First-principles data

ScGa3N4 (Pm-3m) by DFT (r2SCAN) → theoretical E_g 0.5 eV
GaAlBAs3(11-20) (P3m1), 3.8 Å thick film by PET-OMat-S (machine-learned potential) → E_surf 0.4 J m-2
K3NaO8S2 (No. 164), Rb substituting for K (20-fold site), 1 in 9 by DFT (PBEsol) → unit-cell parameter a 5.686 Å, c-axis lattice parameter 7.332 Å, ⟨d_NN⟩ at the dopant site 2.675 Å, relative variation of the volume per atom 1.190 %
Al2AsSb (P3m1) by DFT (PBEsol) (remark: doubtful: the gap is so narrow that the bands may be inverted) → electron effective mass m* 0.10 mₑ